DFT results

formula	space group	case	method	result
KTaS3	#160	-	PET-MAD-S 1.6 (machine-learned potential)	average volume per atom 23.1 Å^3/atom
ordered YTa0.5Nb0.5O4	#71	-	DFT (LDA)	harmonic average of the effective mass of holes over crystal directions 2.315 mₑ
ordered Si0.5Ge0.5	#12	-	SevenNet-l3i5 (machine-learned potential)	E_f 0.00 eV per atom
AgCuIn4	#97	Mg_Ag, site fraction 1/4	SevenNet-0 (machine-learned potential)	ΔE_sub -0.01 eV